DFT results

Compound  Symmetry  Functional  Result  experimental value
SnCaS3  R-3, No. 148  r²SCAN shifted to the HSE06 gap  refractive index at 589 nm (across c) 2.66; refractive index at 589 nm (along c) 2.58  -
C12H14Cl4N2O2U  P-1, No. 2  r²SCAN+rVV10 shifted to the HSE06 gap  refractive index at 589 nm (at 41° from c) 1.62; refractive index at 589 nm (at 31° from b) 1.81; refractive index at 589 nm (at 48° from a) 1.86  -
Fe3V2WP6O24  R3, No. 146  r²SCAN+U shifted to the HSE06 gap  refractive index at 589 nm (across c) 1.76; refractive index at 589 nm (along c) 1.14  -
C9H10N4O2  P-1  r²SCAN+rVV10 shifted to the HSE06 gap  refractive index at 589 nm (at 37° from b) 1.52; refractive index at 589 nm (at 34° from c) 1.97; refractive index at 589 nm (at 45° from a) 2.35  -
C17H16N2O3  P-1  r²SCAN+rVV10 shifted to the HSE06 gap  refractive index at 589 nm (at 52° from b) 1.68; refractive index at 589 nm (at 34° from c) 1.86; refractive index at 589 nm (at 32° from a) 2.20  -
BaK4Br6  Cmcm, No. 63  r²SCAN+rVV10 shifted to the HSE06 gap  refractive index at 589 nm (along a) 1.71; refractive index at 589 nm (along b) 1.69; refractive index at 589 nm (along c) 1.69  -
TiV2MoO6  R3  r²SCAN+U shifted to the HSE06 gap  refractive index at 589 nm (across c) 1.69; refractive index at 589 nm (along c) 3.18  -
Ba7SrTi8O24  I4mm  r²SCAN shifted to the HSE06 gap  refractive index at 589 nm (across c) 2.33; refractive index at 589 nm (along c) 2.26  -
C6H8N2O2S  P-1, No. 2  r²SCAN+rVV10 shifted to the HSE06 gap  refractive index at 589 nm (at 15° from b) 1.57; refractive index at 589 nm (at 36° from a) 1.82; refractive index at 589 nm (at 28° from c) 2.03  -
HgCuTl2Br6  C2/m, No. 12  r²SCAN+rVV10 shifted to the HSE06 gap  refractive index at 589 nm (along b) 1.14; refractive index at 589 nm (at 20° from c) 2.05; refractive index at 589 nm (at 10° from a) 2.35  -
TeBr2  P1  r²SCAN shifted to the HSE06 gap with spin–orbit coupling  refractive index at 589 nm (at 18° from a) 3.29; refractive index at 589 nm (at 24° from c) 3.30; refractive index at 589 nm (nearly perpendicular to the ac plane) 3.61  -
RuCu2O5  P4mm, No. 99  r²SCAN+rVV10 shifted to the HSE06 gap  refractive index at 589 nm (across c) 2.40; refractive index at 589 nm (along c) 1.90  -
PuBr2Cl3  Cm, No. 8  r²SCAN+rVV10 shifted to the HSE06 gap  refractive index at 589 nm (at 18° from a) 2.15; refractive index at 589 nm (along b) 2.08; refractive index at 589 nm (at 27° from c) 2.27  -
NpPb2S4  Pbam, No. 55  r²SCAN+rVV10 shifted to the HSE06 gap  refractive index at 589 nm (along a) 3.29; refractive index at 589 nm (along b) 2.98; refractive index at 589 nm (along c) 3.23  -
TcLi8O6  R-3, No. 148  r²SCAN shifted to the HSE06 gap  refractive index at 589 nm (across c) 1.88; refractive index at 589 nm (along c) 1.92  -
MnCoLa2O6  P21/c, No. 14  r²SCAN+U shifted to the HSE06 gap  refractive index at 589 nm (nearly perpendicular to the ab plane) 2.60; refractive index at 589 nm (along b) 2.62; refractive index at 589 nm (at 5° from a) 2.63  -
CuSnN2H12O6  P-1, No. 2  r²SCAN+rVV10 shifted to the HSE06 gap  refractive index at 589 nm (at 41° from a) 1.62; refractive index at 589 nm (at 31° from b) 1.67; refractive index at 589 nm (at 49° from a) 1.68  -
B-type Lu2O3  -  r²SCAN shifted to the HSE06 gap  refractive index at 589 nm (at 5° from a) 2.00; refractive index at 589 nm (nearly perpendicular to the ab plane) 2.04; refractive index at 589 nm (along b) 2.04  refractive index 1.99 (B-type, at 589 nm, only one index listed)
Co3Tl2Cl8  C2/m, No. 12  r²SCAN+U+rVV10 shifted to the HSE06 gap  refractive index at 589 nm (along b) 1.92; refractive index at 589 nm (along c) 1.93; refractive index at 589 nm (perpendicular to the bc plane) 1.99  -
P2Te2O9  Cc, No. 9  r²SCAN shifted to the HSE06 gap  refractive index at 589 nm (at 28° from c) 1.91; refractive index at 589 nm (along b) 1.93; refractive index at 589 nm (at 15° from a) 1.99  -
C14H8Mn2N12W  P-1, No. 2  r²SCAN+rVV10 shifted to the HSE06 gap  refractive index at 589 nm (at 21° from b) 1.78; refractive index at 589 nm (at 12° from c) 1.88; refractive index at 589 nm (at 30° from a) 1.92  -
SnGa2CaO6  R3, No. 146  r²SCAN shifted to the HSE06 gap  refractive index at 589 nm (across c) 1.98; refractive index at 589 nm (along c) 1.94  -
BiBa3N2  Cmcm, No. 63  r²SCAN+rVV10 shifted to the HSE06 gap  refractive index at 589 nm (along a) 4.11; refractive index at 589 nm (along b) 3.67; refractive index at 589 nm (along c) 3.49  -
Ti2NaN3  Cmcm, No. 63  r²SCAN shifted to the HSE06 gap  refractive index at 589 nm (along a) 3.18; refractive index at 589 nm (along b) 2.30; refractive index at 589 nm (along c) 3.17  -
LiSbB2O6  P21/c, No. 14  r²SCAN shifted to the HSE06 gap  refractive index at 589 nm (along b) 1.71; refractive index at 589 nm (at 13° from a) 1.76; refractive index at 589 nm (at 15° from c) 1.78  -
β-Tl2TeO3  -  r²SCAN+rVV10 shifted to the HSE06 gap  refractive index at 589 nm (at 17° from c) 2.39; refractive index at 589 nm (along b) 2.54; refractive index at 589 nm (at 36° from a) 2.54  -
VSn2KBr8  P-1, No. 2  r²SCAN+U+rVV10 shifted to the HSE06 gap  refractive index at 589 nm (at 48° from a) 2.15; refractive index at 589 nm (at 24° from c) 2.21; refractive index at 589 nm (at 32° from b) 2.33  -
AgSCl  Cm, No. 8  r²SCAN+rVV10 shifted to the HSE06 gap  refractive index at 589 nm (along b) 3.24; refractive index at 589 nm (at 4° from c) 1.98; refractive index at 589 nm (nearly perpendicular to the bc plane) 3.64  -
PbGdCuSe3  Cmcm  r²SCAN+rVV10 shifted to the HSE06 gap  refractive index at 589 nm (along a) 3.77; refractive index at 589 nm (along b) 3.45; refractive index at 589 nm (along c) 3.42  -
Au2CaGeS4  I222, No. 23  r²SCAN+rVV10 shifted to the HSE06 gap  refractive index at 589 nm (along a) 2.79; refractive index at 589 nm (along b) 2.70; refractive index at 589 nm (along c) 2.68  -
GdCaLiSe3  C2/m, No. 12  r²SCAN shifted to the HSE06 gap  refractive index at 589 nm (at 10° from c) 2.61; refractive index at 589 nm (at 24° from a) 2.67; refractive index at 589 nm (along b) 2.68  -
CoLiKO3  Cmcm, No. 63  r²SCAN+U shifted to the HSE06 gap  refractive index at 589 nm (along a) 2.61; refractive index at 589 nm (along b) 2.27; refractive index at 589 nm (along c) 2.70  -